{"formula": "O_i in a-In-Zn-O (In:Zn = 2:1)", "case": "at a site where it rests at charge 0 as a peroxide ion, with O bonded to Zn at 1.96 Å, In at 2.20 Å, In at 2.56 Å, and O bonded to Zn at 2.03 Å, In at 2.23 Å", "xc": "HSE06 (relaxed in HSE06)", "remark": "a learned potential made the glass; not checked against measurements, and a related check on crystals missed; the RPA puts such levels lower in energy; one site in one model; the glass itself moved as HSE06 relaxed it", "transition level below conduction band (0/-2) [eV]": 0.43}
{"formula": "reaction MoF* + H* → Mo* + HF* on Mo/Si-terminated tetragonal MoSi2(110)", "xc": "rev-vdW-DF2", "remark": "the saddle is only one stage's, and another may be higher; DFT didn't follow the whole path", "Mo-F distance in the transition state (breaking bond) [Å]": 4.71, "F-H distance in the transition state (forming bond) [Å]": 0.95, "magnitude of the transition state's imaginary frequency (rigid slab) [cm-1]": 24, "net Bader charge on the adsorbate in the transition state [e]": -0.17, "zero-point correction to the forward barrier [eV]": 0.08}
{"formula": "pristine ruthenium (0001) substrate", "case": "surface Ru atom (bonded to H and 9 Ru; level with the adsorbate-free surface's top heavy atom; one of 4 alike) beside reacted SiH2Cl2 (split into Cl2Si (on Ru) and 2 × H (on Ru)), surface coverage 0.99 nm⁻²", "xc": "r2SCAN+rVV10", "remark": "other products may be lower", "bond length Ru-H [Å]": 1.97, "shortest bond length Ru-Ru [Å]": 2.57, "longest bond length Ru-Ru [Å]": 2.72}
{"formula": "Si-I", "case": "defect pair of a substitutional Sn dopant and interstitial C, charge +1, spin 1/2, about Cs symmetry, nucleus: Si with 4 Si at 2.33 to 2.36 Å, 3.2 Å from the atom with the most spin, mean of 2 alike", "xc": "r2SCAN on HSE06 geometries", "remark": "sensitive to the k-mesh; rough, as it's sensitive to the k-mesh; the isotropic part lacks core polarization", "isotropic ²⁹Si hyperfine coupling a [MHz]": -31.9, "axial ²⁹Si hyperfine coupling b (A∥ = a + 2b) [MHz]": -5.15}